Relaxed structures from a DFT study of the gas-phase protolysis Ga(CH3)2(NH2) + NH3 → Ga(CH3)(NH2)2 + CH4

They can include metastable forms and fragments. Learned potentials proposed many of the starting structures.

A free molecule (1 C, 1 Ga, 7 H and 2 N atoms, singlet), relaxed in ωB97X-D3(BJ):
11
pbc="F F F"
Ga 0.053 0.049 -0.168
C -0.541 -0.521 1.606
H -0.085 -1.485 1.878
H -0.242 0.215 2.368
H -1.635 -0.633 1.65
N -1.123 0.49 -1.489
H -0.86 0.801 -2.409
H -2.122 0.467 -1.375
N 1.82 0.17 -0.603
H 2.168 0.476 -1.496
H 2.567 -0.03 0.04

The reactants' complex (2 C, 1 Ga, 11 H and 2 N atoms, singlet), relaxed in ωB97X-D3(BJ):
16
pbc="F F F"
Ga 0.307 0.063 0.142
C -0.035 -1.003 1.778
H -0.046 -2.085 1.565
H 0.748 -0.829 2.534
H -0.999 -0.741 2.245
C 0.131 2.035 0.071
H 0.198 2.414 -0.963
H 0.934 2.523 0.647
H -0.827 2.38 0.496
N 1.53 -0.697 -1.089
H 2.153 -0.053 -1.56
H 2.091 -1.468 -0.75
N -1.387 -0.543 -1.099
H -0.846 -0.984 -1.84
H -2.011 -1.227 -0.686
H -1.939 0.213 -1.489
